We ran PET-OMat-S (machine-learned potential) on Ga2B4As3Sb3 (P3m1) (-1% biaxial strain in the (0001) plane) and found that its ΔE vs. the undeformed cell is 2.385 meV atom⁻¹ and its mean in-plane normal stress in the tension-positive convention is -2.011 GPa.
We ran PBEsol on Zn3SnS4 (I-42m, no. 121) and found that its static dielectric constant ε0 is 12.8.
When D019 Fe3Ga (+1.6% biaxial strain in the (10-10) plane) is calculated with r2SCAN (remark: without LO-TO splitting), the maximum zone-center phonon frequency (no LO-TO splitting) is 298 1/cm.
We ran PBE0 on Al4Se5S (P1, no. 1) and found that its polycrystalline transverse sound velocity is 2.526 km/s and its elastic Debye temperature θD is 285.3 K.
We ran r2SCAN+rVV10 on r-boron nitride (R3m, no. 160) (+1.5% uniaxial strain along [11-20]) and found that its ΔE vs. the undeformed cell is 5.213 meV atom⁻¹ and its axial stress under uniaxial loading (tensile positive) is 12.89 GPa.
When Ti3AlN (P4/mbm, no. 127) is calculated with TM (remark: doubtful: it includes the strain energy of another functional's geometry), the formation enthalpy is -1.00 eV atom⁻¹.
When ScY2N3 (Immm, no. 71) is calculated with r2SCANh, the calculated direct band gap is 1.470 eV.
When HfZrS3Te (P3m1, no. 156) (+0.75% biaxial strain in the (0001) plane) is calculated with r2SCAN+D3(BJ), the lattice parameter a is 3.754 Å, the c-axis length is 12.18 Å, the mass density is 5.511 g/cm³, the mean nearest-neighbor separation is 2.614 Å, the minimum first-shell distance around S is 2.528 Å and the d_max from S to its first coordination shell is 2.585 Å.
We ran PBEsol on BaCuIn3 (Pm-3m, no. 221) and found that its mean density of states in a window of roughly ±0.2 eV centred on EF is 0.677 states/eV per atom, its G_VRH is 9.52 GPa, its aggregate Young's modulus Y (VRH) is 26.65 GPa, its c11 is 77.63 GPa, its c12 is 27.15 GPa and its c44 is 4.27 GPa.
When InGaNAs (P3m1, no. 156) is calculated with MACE-MPA-0 (machine-learned potential), the formation enthalpy is -0.03 eV atom⁻¹.
We ran HSE06 on MgPb2SnS4 (P2/m, no. 10) (+1.2% uniaxial strain along [100]) and found that its V/N is 24.0 A^3/atom.
We ran rev-vdW-DF2 on TaSi3C4 (R3m, no. 160) and found that its mean density of states in a window of roughly ±0.2 eV centred on EF is 0.331 states/eV per atom.
When CoNi8 (I4/mmm) is calculated with EAM (force field) (remark: without LO-TO splitting), the maximum zone-center phonon frequency (no LO-TO splitting) is 275 1/cm.
We ran HISS on RuIn3 (P4_2/mnm, no. 136) (+2.4% shear strain between [001] and [110]) and found that its calculated electronic band gap is 0.56 eV.
We ran DD-r2SCANH+SOC on MgHgZn3S5 (R3m) and found that its calculated direct band gap is 2.472 eV.
When BaPdInSi2 (I4mm, no. 107) is calculated with PBEsol, the calculated electronic band gap is 0.00 eV.